compound; symmetry; system; theory; magnetization M [μB per atom]
B2 Co3; Imma, orthorhombic; in the Ir3B2 lattice; r2SCAN; 0.64